Computed values

When CO2 on the unpassivated, Ti-terminated (111) surface of TiN (coverage 1.08 per nm², reacted: split into CO (on Ti) and O (on Ti), 1 C-O bond opened) is calculated with vdW-DF2 (remark: the same calculation in r2SCAN+rVV10 missed its lab check; other products may be lower), the reactive adsorption energy from the gas (negative if exothermic) is -5.56 eV. When an H atom (of a hydroxyl; nearest O at 0.981 and 1.98 Å; its O has Ga at 2.03 Å (which has 5 O), Ga at 2.05 Å (5 O), Zn at 2.22 Å (5 O)) at interstitial H (charge +1; as a hydroxyl; nearest metals Ga at 2.4 Å, Ga at 2.4 Å, Zn at 2.4 Å, Ga at 2.7 Å and Zn at 2.9 Å) in amorphous In-Ga-Zn-O (In:Ga:Zn = 1:2:1) is calculated with DFT (r2SCAN) (remark: such values missed their lab check, which had only other elements; a learned potential made the glass), the quadrupole coupling C_Q of ²H is 0.244 MHz and the field-gradient asymmetry η is 0.04. When MgGa2 in P63/mmc (r2SCAN structure) is calculated with hybrid DFT (HSE06), the product ρλ of resistivity and mean free path (constant mean free path, along a) is 15.0 ×10⁻¹⁶ Ω m², the product ρλ of resistivity and mean free path (constant mean free path, along c) is 21.2 ×10⁻¹⁶ Ω m² and the product ρλ of resistivity and mean free path (constant mean free path, from the conductivity's mean over directions) is 16.6 ×10⁻¹⁶ Ω m². We ran r2SCAN+rVV10 on one Cr atom on free-standing graphene with a four-atom vacancy (one C plus its three nearest neighbours removed) whose 6 rim atoms each carry one H (at the saddle point for penetration through the sheet) (remark: a lower path may be missing) and found that its distance from the sheet's mid-plane is 0.42 Å, its Bader charge of Cr is 1.03 e, its Hirshfeld moment of Cr is 4.02 μB, its net spin moment is 4 μB, its shortest Cr-C distance is 2.08 Å and its deformation energy of the sheet is 1.11 eV. We ran r2SCAN + spin-orbit coupling on Pt3Ga in P4/mbm (r2SCAN structure) and found that its ballistic conductance per area (across the (001) plane) is 0.360 ×10¹⁵ S/m², its ballistic conductance per area (across the (100) plane) is 0.472 ×10¹⁵ S/m², its ballistic conductance per area (across the (110) plane) is 0.482 ×10¹⁵ S/m², its ballistic conductance per area (across the (101) plane) is 0.456 ×10¹⁵ S/m² and its ballistic conductance per area (across the (111) plane) is 0.469 ×10¹⁵ S/m². We ran ωB97M-V//PBE0-D3(BJ) on the gas-phase reaction Ta(OMe)5 + H2 → TaH(OMe)4 + MeOH (remark: not checked against measurements) and found that its reaction enthalpy at 298 K is 117.1 kJ/mol, its Gibbs energy of reaction at 298 K and 1 bar is 104 kJ/mol, its Gibbs energy of reaction at 500 K and 1 bar is 95 kJ/mol and its Gibbs energy of reaction at 700 K and 1 bar is 87 kJ/mol. When the gas-phase ligand exchange Al(N(CH3)2)3 + BH3 → AlH(N(CH3)2)2 + BH2N(CH3)2 is calculated with ωB97X-D3(BJ), the Al-H distance (new bond in the first product) is 1.58 Å, the Al-H Mayer bond order (new bond in the first product) is 0.98, the Hirshfeld charge on the Al in the first product is 0.53 e, the B-N distance (new bond in the second product) is 1.39 Å, the B-N Mayer bond order (new bond in the second product) is 1.45 and the Hirshfeld charge on the B in the second product is 0.10 e. We ran DFT (r2SCAN) on interstitial Co in a-SiCN:H with 39 at.% H (q = 0, average of the lowest-energy sites of the cells) (remark: this method missed its lab check; the glass is a bond-switching model) and found that its distance from Co to its nearest atom is 1.70 Å.